LiLuC2O6 (space group R-3, No. 148), Pb at the Lu position, on 1 of 4 sublattice sites by r2SCAN+rVV10 => substitution energy E_sub 7.7 eV